{"formula": "(O2)_i in a-Ga2O3", "case": "charge 0, as a triplet O2 molecule, with O bonded to no metal, and O bonded to no metal", "xc": "r²SCAN", "remark": "a learned potential made the glass", "O–O bond distance [Å]": 1.216, "highest local vibrational mode frequency of the defect (harmonic, frozen host) [cm⁻¹]": 1509, "mean q_Bader of that O [e]": -0.07}
{"formula": "O2 interstitial in amorphous In-Ga oxide with a cation ratio of In:Ga = 3:1", "case": "charge -2, as a peroxide ion, with O bonded to Ga at 2.03 Å, In at 2.31 Å, and O bonded to In at 2.07 Å, In at 2.40 Å, In at 2.48 Å", "xc": "r²SCAN", "remark": "a learned potential made the glass", "O–O bond distance [Å]": 1.478, "highest local vibrational mode frequency of the defect (harmonic, frozen host) [cm⁻¹]": 840, "mean q_Bader of that O [e]": -0.70}
{"formula": "interstitial O in amorphous In-Ga-Zn oxide (In:Ga:Zn = 2:3:1)", "case": "charge 0, as a peroxide ion, with O bonded to In at 2.13 Å, In at 2.19 Å, and O bonded to Ga at 2.00 Å, Zn at 2.01 Å", "xc": "r²SCAN", "remark": "a learned potential made the glass", "O–O bond distance [Å]": 1.468, "highest local vibrational mode frequency of the defect (harmonic, frozen host) [cm⁻¹]": 919, "mean q_Bader of that O [e]": -0.70}
{"formula": "interstitial molecular O2 in low-density amorphous InGaZnO4 (ρ = 5.24 g/cm³)", "case": "charge -1, as a superoxide ion, with O bonded to Zn at 2.18 Å, Zn at 2.42 Å, and O bonded to Zn at 2.09 Å", "xc": "r²SCAN", "remark": "a learned potential made the glass", "O–O bond distance [Å]": 1.341, "highest local vibrational mode frequency of the defect (harmonic, frozen host) [cm⁻¹]": 1120, "mean q_Bader of that O [e]": -0.41}
{"formula": "interstitial O in amorphous In-Ga-Zn-O with an In:Ga:Zn atomic ratio of 1:4:1", "case": "charge 0, as a peroxide ion, with O bonded to Zn at 1.96 Å, Ga at 2.08 Å, and O bonded to Ga at 1.88 Å, Zn at 2.08 Å", "xc": "r²SCAN", "remark": "a learned potential made the glass", "O–O bond distance [Å]": 1.499, "highest local vibrational mode frequency of the defect (harmonic, frozen host) [cm⁻¹]": 841, "mean q_Bader of that O [e]": -0.71}
{"formula": "(O2)_i in amorphous In–Ga–Zn–O (In:Ga:Zn = 3:2:1)", "case": "charge -2, as a peroxide ion, with O bonded to Ga at 2.13 Å, In at 2.29 Å, and O bonded to In at 2.20 Å, In at 2.25 Å, In at 2.40 Å", "xc": "r²SCAN", "remark": "a learned potential made the glass", "O–O bond distance [Å]": 1.474, "highest local vibrational mode frequency of the defect (harmonic, frozen host) [cm⁻¹]": 866, "mean q_Bader of that O [e]": -0.70}
{"formula": "(O2)_i in amorphous In–Ga–Zn–O (In:Ga:Zn = 2:1:1)", "case": "charge -1, as a superoxide ion, with O bonded to In at 2.30 Å, In at 2.45 Å, and O bonded to no metal", "xc": "r²SCAN", "remark": "a learned potential made the glass", "O–O bond distance [Å]": 1.324, "highest local vibrational mode frequency of the defect (harmonic, frozen host) [cm⁻¹]": 1158, "mean q_Bader of that O [e]": -0.38}
{"formula": "amorphous indium zinc oxide (In:Zn = 1:3 in atomic ratio) with interstitial oxygen", "case": "charge 0, as a peroxide ion, with O bonded to Zn at 1.94 Å, In at 2.17 Å, and O bonded to Zn at 1.98 Å, In at 2.24 Å, In at 2.63 Å", "xc": "r²SCAN", "remark": "a learned potential made the glass", "O–O bond distance [Å]": 1.488, "highest local vibrational mode frequency of the defect (harmonic, frozen host) [cm⁻¹]": 862, "mean q_Bader of that O [e]": -0.71}
{"formula": "O2 interstitial in amorphous Ga-Zn oxide with a cation ratio of Ga:Zn = 1:1", "case": "charge 0, as a triplet O2 molecule, with O bonded to no metal, and O bonded to Zn at 2.39 Å", "xc": "r²SCAN", "remark": "a learned potential made the glass", "O–O bond distance [Å]": 1.212, "highest local vibrational mode frequency of the defect (harmonic, frozen host) [cm⁻¹]": 1524, "mean q_Bader of that O [e]": -0.07}
{"formula": "(O2)_i in amorphous In–Ga–Zn–O (In:Ga:Zn = 2:1:3)", "case": "charge 0, as a triplet O2 molecule, with O bonded to Zn at 2.39 Å, and O bonded to Zn at 2.20 Å, Zn at 2.35 Å", "xc": "r²SCAN", "remark": "a learned potential made the glass", "O–O bond distance [Å]": 1.232, "highest local vibrational mode frequency of the defect (harmonic, frozen host) [cm⁻¹]": 1381, "mean q_Bader of that O [e]": -0.13}
{"formula": "interstitial O in amorphous In-Ga-Zn oxide (In:Ga:Zn = 10:1:1)", "case": "charge 0, as a peroxide ion, with O bonded to In at 2.23 Å, In at 2.25 Å, and O bonded to Zn at 1.97 Å, In at 2.26 Å, In at 2.41 Å", "xc": "r²SCAN", "remark": "a learned potential made the glass", "O–O bond distance [Å]": 1.470, "highest local vibrational mode frequency of the defect (harmonic, frozen host) [cm⁻¹]": 900, "mean q_Bader of that O [e]": -0.71}
{"formula": "(O2)_i in a-In2O3", "case": "charge -1, as a superoxide ion, with O bonded to In at 2.30 Å, In at 2.30 Å, and O bonded to In at 2.43 Å, In at 2.49 Å", "xc": "r²SCAN", "remark": "a learned potential made the glass", "O–O bond distance [Å]": 1.332, "highest local vibrational mode frequency of the defect (harmonic, frozen host) [cm⁻¹]": 1129, "mean q_Bader of that O [e]": -0.43}
{"formula": "an interstitial O2 molecule in amorphous Ga-Zn oxide (Ga:Zn = 1:5)", "case": "charge -1, as a superoxide ion, with O bonded to Zn at 2.05 Å, and O bonded to Zn at 2.02 Å", "xc": "r²SCAN", "remark": "a learned potential made the glass", "O–O bond distance [Å]": 1.333, "highest local vibrational mode frequency of the defect (harmonic, frozen host) [cm⁻¹]": 1174, "mean q_Bader of that O [e]": -0.40}
{"formula": "(O2)_i in amorphous In–Ga–Zn–O (In:Ga:Zn = 1:2:1)", "case": "charge 0, as a triplet O2 molecule, with O bonded to no metal, and O bonded to no metal", "xc": "r²SCAN", "remark": "a learned potential made the glass", "O–O bond distance [Å]": 1.209, "highest local vibrational mode frequency of the defect (harmonic, frozen host) [cm⁻¹]": 1551, "mean q_Bader of that O [e]": -0.06}
{"formula": "self-trapped-hole peroxide state (q = +2) in a-In-Ga-Zn-O with In:Ga:Zn = 1:3:6", "case": "charge +2, as a peroxide ion, with O bonded to Zn at 2.00 Å, Ga at 2.04 Å, Zn at 2.38 Å, and O bonded to Zn at 2.00 Å, Zn at 2.19 Å, Zn at 2.27 Å", "xc": "r²SCAN", "remark": "a learned potential made the glass; the holes would rather be in the valence band", "O–O bond distance [Å]": 1.513, "highest local vibrational mode frequency of the defect (harmonic, frozen host) [cm⁻¹]": 761, "mean q_Bader of that O [e]": -0.71}
{"formula": "interstitial O in amorphous In-Ga-Zn-O with an In:Ga:Zn atomic ratio of 5:1:3", "case": "charge 0, as a peroxide ion, with O bonded to Ga at 2.03 Å, Zn at 2.14 Å, In at 2.37 Å, and O bonded to Zn at 2.13 Å, Zn at 2.21 Å, In at 2.31 Å", "xc": "r²SCAN", "remark": "a learned potential made the glass", "O–O bond distance [Å]": 1.499, "highest local vibrational mode frequency of the defect (harmonic, frozen host) [cm⁻¹]": 826, "mean q_Bader of that O [e]": -0.72}
{"formula": "O2 interstitial in amorphous In-Zn oxide with a cation ratio of In:Zn = 1:1", "case": "charge -2, as a peroxide ion, with O bonded to Zn at 2.04 Å, Zn at 2.07 Å, In at 2.21 Å, and O bonded to In at 2.31 Å", "xc": "r²SCAN", "remark": "a learned potential made the glass", "O–O bond distance [Å]": 1.497, "highest local vibrational mode frequency of the defect (harmonic, frozen host) [cm⁻¹]": 824, "mean q_Bader of that O [e]": -0.72}
{"formula": "O2 interstitial in amorphous Ga-Zn oxide with a cation ratio of Ga:Zn = 2:1", "case": "charge -2, as a peroxide ion, with O bonded to Ga at 1.92 Å, and O bonded to Zn at 2.00 Å, Ga at 2.05 Å", "xc": "r²SCAN", "remark": "a learned potential made the glass", "O–O bond distance [Å]": 1.476, "highest local vibrational mode frequency of the defect (harmonic, frozen host) [cm⁻¹]": 882, "mean q_Bader of that O [e]": -0.71}
{"formula": "an interstitial O2 molecule in amorphous Ga-Zn oxide (Ga:Zn = 5:1)", "case": "charge -2, as a peroxide ion, with O bonded to Ga at 1.96 Å, Ga at 2.34 Å, and O bonded to Ga at 1.97 Å, Ga at 2.02 Å", "xc": "r²SCAN", "remark": "a learned potential made the glass", "O–O bond distance [Å]": 1.470, "highest local vibrational mode frequency of the defect (harmonic, frozen host) [cm⁻¹]": 889, "mean q_Bader of that O [e]": -0.71}
{"formula": "holes self-trapped as a peroxide in the +2 charge state in amorphous indium gallium oxide (In:Ga atomic ratio 1:1)", "case": "charge +2, as a peroxide ion, with O bonded to Ga at 1.90 Å, In at 2.42 Å, and O bonded to Ga at 2.05 Å, In at 2.29 Å, In at 2.36 Å", "xc": "r²SCAN", "remark": "a learned potential made the glass; the holes would rather be in the valence band", "O–O bond distance [Å]": 1.492, "highest local vibrational mode frequency of the defect (harmonic, frozen host) [cm⁻¹]": 859, "mean q_Bader of that O [e]": -0.70}
{"formula": "amorphous indium gallium oxide (In:Ga = 1:2 in atomic ratio) with interstitial oxygen", "case": "charge 0, as a peroxide ion, with O bonded to Ga at 1.90 Å, Ga at 1.97 Å, and O bonded to In at 2.15 Å, In at 2.26 Å", "xc": "r²SCAN", "remark": "a learned potential made the glass", "O–O bond distance [Å]": 1.458, "highest local vibrational mode frequency of the defect (harmonic, frozen host) [cm⁻¹]": 923, "mean q_Bader of that O [e]": -0.70}
{"formula": "interstitial O in amorphous In-Ga-Zn-O with an In:Ga:Zn atomic ratio of 3:1:1", "case": "charge 0, as a peroxide ion, with O bonded to Ga at 1.97 Å, In at 2.19 Å, and O bonded to Zn at 2.01 Å, In at 2.20 Å", "xc": "r²SCAN", "remark": "a learned potential made the glass", "O–O bond distance [Å]": 1.480, "highest local vibrational mode frequency of the defect (harmonic, frozen host) [cm⁻¹]": 886, "mean q_Bader of that O [e]": -0.70}
{"formula": "an interstitial O2 molecule in amorphous In-Zn oxide (In:Zn = 2:1)", "case": "charge -1, as a superoxide ion, with O bonded to Zn at 2.33 Å, and O bonded to Zn at 2.00 Å, In at 2.27 Å", "xc": "r²SCAN", "remark": "a learned potential made the glass", "O–O bond distance [Å]": 1.331, "highest local vibrational mode frequency of the defect (harmonic, frozen host) [cm⁻¹]": 1146, "mean q_Bader of that O [e]": -0.41}
{"formula": "O2 interstitial in amorphous In-Ga oxide with a cation ratio of In:Ga = 2:1", "case": "charge 0, as a triplet O2 molecule, with O bonded to In at 2.46 Å, and O bonded to no metal", "xc": "r²SCAN", "remark": "a learned potential made the glass", "O–O bond distance [Å]": 1.216, "highest local vibrational mode frequency of the defect (harmonic, frozen host) [cm⁻¹]": 1496, "mean q_Bader of that O [e]": -0.11}
{"formula": "O2 interstitial in amorphous In-Zn oxide with a cation ratio of In:Zn = 1:2", "case": "charge -1, as a superoxide ion, with O bonded to In at 2.35 Å, and O bonded to Zn at 2.16 Å, In at 2.30 Å", "xc": "r²SCAN", "remark": "a learned potential made the glass", "O–O bond distance [Å]": 1.330, "highest local vibrational mode frequency of the defect (harmonic, frozen host) [cm⁻¹]": 1141, "mean q_Bader of that O [e]": -0.43}
{"formula": "(O2)_i in amorphous In–Ga–Zn–O (In:Ga:Zn = 4:1:1)", "case": "charge -2, as a peroxide ion, with O bonded to In at 2.12 Å, In at 2.39 Å, and O bonded to In at 2.21 Å, In at 2.37 Å", "xc": "r²SCAN", "remark": "a learned potential made the glass; in a larger cell the conduction band may take its electrons", "O–O bond distance [Å]": 1.475, "highest local vibrational mode frequency of the defect (harmonic, frozen host) [cm⁻¹]": 887, "mean q_Bader of that O [e]": -0.70}
{"formula": "interstitial O in amorphous In-Ga-Zn-O with an In:Ga:Zn atomic ratio of 5:1:6", "case": "charge 0, as a peroxide ion, with O bonded to Zn at 2.04 Å, In at 2.22 Å, and O bonded to In at 2.36 Å, In at 2.44 Å, In at 2.47 Å", "xc": "r²SCAN", "remark": "a learned potential made the glass", "O–O bond distance [Å]": 1.494, "highest local vibrational mode frequency of the defect (harmonic, frozen host) [cm⁻¹]": 834, "mean q_Bader of that O [e]": -0.72}
{"formula": "self-trapped-hole peroxide state (q = +2) in a-In-Ga-Zn-O with In:Ga:Zn = 1:1:2", "case": "charge +2, as a peroxide ion, with O bonded to In at 2.11 Å, and O bonded to Ga at 1.94 Å, Zn at 2.05 Å, Zn at 2.21 Å", "xc": "r²SCAN", "remark": "a learned potential made the glass; the holes would rather be in the valence band", "O–O bond distance [Å]": 1.503, "highest local vibrational mode frequency of the defect (harmonic, frozen host) [cm⁻¹]": 840, "mean q_Bader of that O [e]": -0.70}
{"formula": "holes self-trapped as a peroxide in the +2 charge state in amorphous indium zinc oxide (In:Zn atomic ratio 1:5)", "case": "charge +2, as a peroxide ion, with O bonded to Zn at 2.06 Å, In at 2.24 Å, Zn at 2.34 Å, and O bonded to Zn at 2.05 Å, Zn at 2.07 Å, Zn at 2.09 Å", "xc": "r²SCAN", "remark": "a learned potential made the glass; the holes would rather be in the valence band", "O–O bond distance [Å]": 1.495, "highest local vibrational mode frequency of the defect (harmonic, frozen host) [cm⁻¹]": 858, "mean q_Bader of that O [e]": -0.71}
{"formula": "an interstitial O2 molecule in amorphous In-Ga-Zn oxide (In:Ga:Zn = 4:2:3)", "case": "charge 0, as a triplet O2 molecule, with O bonded to Zn at 2.35 Å, and O bonded to Zn at 2.41 Å", "xc": "r²SCAN", "remark": "a learned potential made the glass", "O–O bond distance [Å]": 1.216, "highest local vibrational mode frequency of the defect (harmonic, frozen host) [cm⁻¹]": 1478, "mean q_Bader of that O [e]": -0.10}
{"formula": "interstitial O in amorphous In-Ga-Zn-O with an In:Ga:Zn atomic ratio of 2:1:2", "case": "charge 0, as a peroxide ion, with O bonded to Ga at 1.88 Å, Zn at 2.01 Å, and O bonded to In at 2.12 Å, Zn at 2.16 Å, In at 2.50 Å", "xc": "r²SCAN", "remark": "a learned potential made the glass", "O–O bond distance [Å]": 1.477, "highest local vibrational mode frequency of the defect (harmonic, frozen host) [cm⁻¹]": 891, "mean q_Bader of that O [e]": -0.71}